Calculated properties

r2SCAN on HSE06 geometries predicts that a cobalt-for-aluminum substitution in wurtzite AlN (#186) (charge -2, spin 1, about C1 symmetry, nucleus: Al with 4 N at 1.88 to 1.89 Å, 5.02 Å from the atom with the most spin) has a quadrupole coupling eQVzz/h of ²⁷Al of -0.33 MHz and a net spin on the atom (in its Voronoi cell) of 0.002 electrons.